DFT results

zinc-blende SiGe, missing Ge atom, ordered alloy, q = -3, S = 1/2, near-C2v by PBEsol on HSE06 geometries (remark: a lower, rearranged state exists; the state is in doubt) -> summed spin population Σρ(Ge) 0.40 electrons, summed spin population Σρ(Si) 0.60 electrons
monoclinic ZrO₂, Ge-on-Zr substitution, q = +1, S = 1/2, approximately C1 symmetry by hybrid DFT (HSE06) -> summed spin population Σρ(Ge) 0.00 electrons, summed spin population Σρ(O) 1.04 electrons, summed spin population Σρ(Zr) -0.04 electrons